Computed values

Ni2Si (#62), sulfur trapped by the silicon vacancy, S coordination: 9 Ni, incl. E_f(V_Si) vs. elemental Si, S source: S2 gas; DFT-r2SCAN (remark: not checked against measurements); energy of solution ΔE_sol (ZPE not included): 1.27 eV; solution energy E_sol including zero-point energy: 1.30 eV
the aqueous oxidation of the Ge-Si bond of Ge(SiH3)3-SiH3 (a cluster model of SiGe) by H2O2 with NH3, 3 further explicit waters, etchant at 1 mol/L, its parts already together, multistep oxidation; ωB97M-V/SMD//B3LYP-D4 (remark: this method missed its lab check); Gibbs energy change ΔG for forming the prereaction complex from the separated reactants at 25 °C: 28.7 kJ mol⁻¹; relative Gibbs energy of TS1 (Si-O formation, 25 °C, separated reactants taken as zero): 61.0 kJ mol⁻¹; relative Gibbs free energy of Int1 (bond unbroken, 25 °C, separated reactants = 0): 51.0 kJ mol⁻¹; Gibbs energy of the Ge–Si cleavage transition state (TS2) at 25 °C measured from the reactants at infinite separation: 59.7 kJ mol⁻¹; G_rel of Int2 (bond cleaved without replacement, T = 25 °C, isolated reactants as zero): 34.9 kJ mol⁻¹; Gibbs free energy of TS3 relative to separated reactants, Ge-O bond formation with O-O cleavage, at 25 °C: 63.9 kJ mol⁻¹
SrO-terminated tetragonal SrTiO3(001), hydroxylated, bearing 3.3 μ2-OH between Sr pairs and 3.3 lattice OH per nm², etch step *Ti + *OH + HF(g) + NH3(g) → *Ti-F + H2O(g) + NH3(g) (HF turning OH into H2O, with NH3 as the proton's relay, with its F going to Ti), 1.21 nm² surface cell; ωB97M-V//r2SCAN+rVV10 (remark: not checked against measurements; a better way to the gas may need less; the surface is metastable, as it has a lower form); total desorption energy of both gaseous products: 1.40 eV
AP-stacked CdI2-type CaCl2 bilayer in the AbC AcB registry, stacking listed bottom to top, anions in uppercase; rev-vdW-DF2 with spin-orbit coupling (remark: not checked against measurements); electrostatic potential offset Δφ of the upper layer relative to the lower (averaged over atomic positions): -64.5 mV
body-centered cubic W, tungsten-vacancy-assisted migration of tungsten-site gallium, path: the lowest for long-range travel; DFT-r2SCAN (remark: the same calculation in PBEsol missed its lab check); pressure derivative of the migration barrier, dE_m/dP: 0.3 Å³; minimum ∂E_m/∂ε_biax over orientations, (110) plane, tensile strain positive: -76 meV/%; strain derivative of the migration barrier for biaxial strain in the (110) plane (tensile positive), maximum over orientations: 43 meV/%; minimum strain derivative of the migration barrier over orientations, uniaxial stress along [100] (tensile strain positive): -17 meV/%; maximum strain derivative of the migration barrier over orientations, uniaxial stress along [100] (tensile strain positive): 4 meV/%
beta-Si3N4 (P63/m), S on N's site, 2c (on the threefold axis) N site, charge -1, no free-carrier scattering, 1e20 defects/cm³, averaged over directions; PBEsol (partly with r2SCAN force constants) + T-matrix and Boltzmann transport (remark: the same calculation in r2SCAN missed its lab check on dopants that give free carriers; the defect's scattering is probably a little low; this method makes the pure crystal's conductivity far too high; a defect's relative effect may be much too large); lattice thermal conductivity reduction at 300 K: 49 %
lead-doped 4H-SiC (P6_3mc) containing 3.0×10²¹ cm⁻³ of substitutional Pb_C (6.25% of that sublattice), neutral dopant in a periodic supercell, hexagonal site with 4 Si neighbors, undoped r2SCAN lattice parameters, 3m site symmetry, without SOC; DFT-r2SCAN (remark: not checked against measurements; the structure may be peculiar to so small a cell; another form is close in energy, and other methods may prefer it; the doped cell is a semimetal; the conduction band edge is ill-defined); doping-induced shift of the lowest level of the split conduction band edge: -2.898 eV; spectral weight carried by the lowest level arising from the conduction-band-edge splitting: 8 %; E(2nd-lowest split CBM level, doped) − E_CBM(undoped): -0.233 eV; Bloch spectral weight of the next-to-lowest level of the split CB edge: 15 %; energy shift due to doping of the third-lowest-lying level of the split conduction band bottom: 0.111 eV; spectral weight of the third-lowest level into which the conduction band edge splits: 36 %
AlP (F-43m) with C on 6.25% of the Al sites (1.5×10²¹ cm⁻³), periodic array of neutral dopants, at the undoped r2SCAN lattice, no spin-orbit coupling; DFT-r2SCAN (remark: not checked against measurements); CB velocity ratio (doped/undoped, corrected for zone folding, at the E_F expected for 1 e⁻ per dopant): 0.82; Bloch character of the unfolded conduction band at the filling level for one electron per dopant atom: 64 %; proportion of conduction-band wavefunction weight on C sites at E_F assuming one electron per dopant: 13 %; contribution of the replaced host atom to the conduction band before doping, at the Fermi level for one electron per dopant: 3.6 %
Al vacancy near the interface of SiO2 on polar Al0.25Ga0.75N surfaces, d = 5.8 Å from interface 1 on the Al0.25Ga0.75N side, metal-polar Al0.25Ga0.75N (0001) contacting SiO2, 4×N coordination; DFT-HSE06 (remark: one site in one model; shallow levels aren't counted; the defect moves or rebonds away from this site); most stable defect charge state with the Fermi energy at the valence-band maximum of Al0.25Ga0.75N: 4 e; stable charge q at the Al0.25Ga0.75N conduction-band edge Fermi level position: -3 e
zincblende GaAs, pair made of a hydrogen interstitial defect and antisite arsenic on the gallium sublattice (H_i–As_Ga), charge 0, spin 1/2, about C3v symmetry, nucleus: Ga with 4 As at 2.44 to 2.45 Å, 2.45 Å from the atom with the most spin, mean of 6 alike; DD-PBE0 on HSE06 geometries (remark: this charge is never the stable one); spin density integrated over the atom's Voronoi cell: 0.007 electrons
clean Cu(100) surface, band of the symmetric Cu-N stretch of N bonded to two C and two Cu (mixed with the motion of the slab's own bonds; one mode per cell) at the reacting site after the step SiMe3(NMe2) → SiMe3* + NMe2*, cell area 1.0 nm²; r2SCAN+rVV10 (remark: not checked against measurements; the product may have lower forms); infrared intensity per cell for polarization perpendicular to the surface: 1.7 km/mol
amorphous oxide with a metal composition of In:Ga:Zn = 2:3:1, In atom (bonded to 5 O; to 6 O without the defect; 2.52 Å from the defect) at an O vacancy (charge +2; the missing O was bonded to 1 In and 2 Ga; nearest metals Ga at 1.9 Å, Ga at 2.3 Å, In at 2.5 Å, In at 3.0 Å and Ga at 3.2 Å); DFT-r2SCAN (remark: not checked against measurements; a learned potential made the glass; without the cell's charged background, about 0.2 eV higher per unit of positive charge; with the core hole its sign may differ); In 1s binding energy shift without final-state effects, relative to the In average in the defect-free film: -0.09 eV; In 1s binding energy shift in the initial-state approximation, relative to the same atom without the defect: 0.43 eV